Calculations on the gas-phase reaction WOF4(PH3) → WOF4 + PH3 with a collision-limit estimate on r²SCAN-D4//PBE0-D3(BJ) (remark: not checked against measurements) yield a log10 of an upper bound on the high-pressure rate constant in s⁻¹ (200 °C) of 12.1 and a log10 of an upper bound on the high-pressure rate constant in s⁻¹ (300 °C) of 12.9.
Calculations on a pair made of nitrogen incorporated on the oxygen sublattice and a zinc vacancy defect in wurtzite ZnO (P63mc) (spin-polarized, total moment 2 μB at charge state -1 and 1 μB at charge state -2) with HISS + one-dimensional multiphonon theory with HSE06 coupling (remark: one charge is never the lowest (negative U); from an extrapolated curve; other routes probably dominate; depends on where the coupling is taken; such values missed their lab check badly, and real capture can be far faster) yield a direct multiphonon capture cross-section at 300 K (hole capture at charge -2) of 9.5e-19 cm².